DFT results

## Hg5Se2Te3 (C2), +1.5% biaxial strain in the (001) plane
DFT-PBE results
maximum distance from Hg to its first-shell neighbors: 2.901 Å
εzz (z normal to the (001) plane): -1.784 %

## Hg2ZnTe3 (C2), uniaxially strained by +0.5% along [001]
DFT-PBEsol results
maximum distance from Hg to its first-shell neighbors: 2.738 Å
average transverse strain: -0.183 %

## Hg4Cr2As3I3 (Pm), under biaxial strain of +1.5% in the (100) plane
DFT-PBEsol results
maximum distance from Hg to its first-shell neighbors: 3.320 Å
εzz (z normal to the (100) plane): -1.752 %

## ordered Mg0.25Hg0.75S0.75Se0.25 (Pm), under biaxial strain of -2% in the (001) plane
DFT-PBE results
maximum distance from Hg to its first-shell neighbors: 2.666 Å
εzz (z normal to the (001) plane): 2.198 %

## beta-Hg2MoO4 (P21/c), +1.6% uniaxial strain along [001]
r2SCAN+D3(BJ) results
maximum distance from Hg to its first-shell neighbors: 2.213 Å
average transverse strain: -0.613 %

## ordered Cd0.25Hg0.25Zn0.5S (Cm), under biaxial strain of -1.2% in the (010) plane
DFT-r2SCAN results
maximum distance from Hg to its first-shell neighbors: 2.534 Å
εzz (z normal to the (010) plane): 1.299 %

## MgCd2HgTe4 (Pm), -1.5% uniaxial strain along [010]
DFT-PBEsol results
maximum distance from Hg to its first-shell neighbors: 2.825 Å
average transverse strain: 0.516 %

## ordered Cd0.8Hg0.2S0.4Te0.6 (Cm), under biaxial strain of -2% in the (100) plane
DFT-PBE results
maximum distance from Hg to its first-shell neighbors: 2.855 Å
εzz (z normal to the (100) plane): 2.064 %

## ordered Cd0.625Hg0.375Te (Pm), under biaxial strain of -1.5% in the (010) plane
DFT (LDA) results
maximum distance from Hg to its first-shell neighbors: 2.787 Å
εzz (z normal to the (010) plane): 1.681 %

## Pb2Hg2SeTe3 (Cm), +1.2% uniaxial strain along [010]
DFT-PBE results
maximum distance from Hg to its first-shell neighbors: 2.928 Å
average transverse strain: -0.377 %

## Hg5S2Se2Te (Imm2)
DFT-PBEsol results
maximum distance from Hg to its first-shell neighbors: 2.787 Å

## AuHgPb8 (C222), under biaxial strain of +3% in the (010) plane
DFT-PBE results
maximum distance from Hg to its first-shell neighbors: 3.263 Å
εzz (z normal to the (010) plane): -3.099 %

## KHg2 (Imma), uniaxially strained by -1.2% along [100]
DFT-PBE results
maximum distance from Hg to its first-shell neighbors: 3.233 Å
average transverse strain: 0.485 %

## ordered Mg0.25Cd0.5Hg0.25Se (Pmm2)
DFT-PBE results
maximum distance from Hg to its first-shell neighbors: 2.712 Å

## Hg6Si2O7 (C2/m), under biaxial strain of +2% in the (010) plane
DFT-PBEsol results
maximum distance from Hg to its first-shell neighbors: 2.199 Å
εzz (z normal to the (010) plane): -3.760 %

## Hg3S2Te (C2), under biaxial strain of +2.4% in the (100) plane
PBE+D3(BJ) results
maximum distance from Hg to its first-shell neighbors: 2.446 Å
εzz (z normal to the (100) plane): -2.011 %

## Cd3HgS3Se (Pm), +1.5% uniaxial strain along [001]
DFT-PBEsol results
maximum distance from Hg to its first-shell neighbors: 2.635 Å
average transverse strain: -0.546 %

## H2HgSnO4 (Pmc21), under biaxial strain of -1% in the (001) plane
DFT-r2SCAN results
maximum distance from Hg to its first-shell neighbors: 2.691 Å
εzz (z normal to the (001) plane): 0.988 %

## ordered HgSe0.2Te0.8 (Cm), under biaxial strain of +1% in the (001) plane
DFT-PBEsol results
maximum distance from Hg to its first-shell neighbors: 2.838 Å
εzz (z normal to the (001) plane): -1.259 %

## ordered Cd0.5Hg0.5S0.875Se0.125 (Pm), under biaxial strain of +1% in the (001) plane
DFT-PBEsol results
maximum distance from Hg to its first-shell neighbors: 2.647 Å
εzz (z normal to the (001) plane): -1.151 %

## Li4HgGeO4 (C2/m), at 3 GPa
DFT-PBEsol results
maximum distance from Hg to its first-shell neighbors: 1.999 Å
volume change: -3.886 %